Computed values

At the DFT-HSE06 level, CoNiTe4 (P2/m) shows a computed electronic band gap of 0.00 eV.

According to GW (G0W0 from r2SCAN), CdHgZn2Se4 (I-4) has a computed electronic band gap of 1.39 eV.

According to PBEsol+U, CdLiVO4 (Cmcm) (under an applied pressure of 5 GPa) has a computed electronic band gap of 2.99 eV.

In experiments on unstrained ZnO (zinc blende, F-43m), the band gap is 3.27 eV. According to DFT-HSE06, zinc-blende ZnO (uniaxial strain ε = -0.8% along [110]) has a computed electronic band gap of 2.37 eV.

According to DFT-PBEsol, Ag2Co5 (I4/mmm) has a computed electronic band gap of 0.00 eV.

At the DFT-HSE06 level, NaLi2AgI4 (I-42m) (-4.5% uniaxial strain along [110], other dimensions held) shows a computed electronic band gap of 4.18 eV.

According to DFT (LDA), LaCoAl4Ge2 (R-3m) has a computed electronic band gap of 0.00 eV.

At the DFT-HSE06 level, Al4N3Sb (Pm) shows a computed electronic band gap of 0.00 eV.

At the DFT-PBEsol level, CsRbMg3SiAs4 (P2) (+1.5% shear strain between [010] and [100]) shows a computed electronic band gap of 1.04 eV.

According to HISS+SOC, Pb4Se2STe (Cm) (remark: doubtful: the k-points may have missed a band edge, or a crossing of bands) has a computed electronic band gap of 0.81 eV.

At the DFT-r2SCAN level, La6Sb2Bi3As (C2) shows a computed electronic band gap of 0.00 eV.

At the r2SCAN+SOC level, Ta2NbAsP2 (Amm2) shows a computed electronic band gap of 0.00 eV.

According to DFT-HSE06, Hg6SeTe5 (P3m1) has a computed electronic band gap of 0.00 eV.

Measurements on unstrained YCuO2 (phase not stated) find an optical gap of 3.5 eV. According to DFT-HSE06, 2H-YCuO2 (+2.4% [11-20]/[1-100] shear strain) has a computed electronic band gap of 3.92 eV.

According to SOGGA, ordered HgS0.75Se0.25 (Pmn21) has a computed electronic band gap of 0.00 eV.

At the LAK level, ZrPdSi (Pnma) shows a computed electronic band gap of 0.00 eV.